First-principles data

Compound	Space group	System	Theory	Result
CaClI	C2/m, monoclinic	uniaxial [001] strain of -1.5%	HSE06+D3	distance from Ca to its farthest first-shell neighbor 2.755 Å; average strain perpendicular to the loading direction 0.319 %
CuZn2GaTe4	I-42m, tetragonal	using the CuCd2GaTe4 cell parameters	r2SCAN0	calculated energy band gap 2.02 eV